compound, symmetry, case, method, remark, result
monoclinic BiSb3Se2Te4, "Pm, No. 6", -, PBE+D3(BJ), -, formation enthalpy -0.22 eV per atom
rhombohedral FeBiLaScO6, "R3, No. 146", -, DFT (PBEsol), not the ground state, theoretical E_gap 0.80 eV
HfZrO4, Pc, -1% uniaxial strain along [010], DFT (PBE), -, lattice parameter a 5.121 Å; lattice parameter b 5.025 Å; c lattice constant 5.316 Å; calculated density 8.101 g cm⁻³; average nearest-neighbor distance ⟨dNN⟩ 2.070 Å; minimum first-shell distance around Zr 2.028 Å
B19 AuTi martensite, -, -, DFT (PBEsol), doubtful: it includes the strain energy of another functional's geometry, formation enthalpy -0.42 eV per atom
tetragonal BiBaS2F, "P4/nmm, No. 129", on the lattice of SrBiS2F, DFT-LDA, -, theoretical E_gap 0.67 eV
L10 ZnPt, "P4/mmm, No. 123", -0.5% biaxial strain in the (001) plane, DFT (PBE), without LO-TO splitting, top zone-centre optical mode 193 1/cm
cubic NbSnBaKO6, "F-43m, No. 216", -, r2SCAN meta-GGA, -, effective mass of electrons 0.37 m0
MnFe2PtNi8, P4mm, -, DFT (PBE), -, average DOS within approximately ±0.4 eV of the Fermi level 0.857 states/eV per atom; spin polarisation of the electronic states near the Fermi level -38.14 %; maximum local spin moment 3.253 Bohr magnetons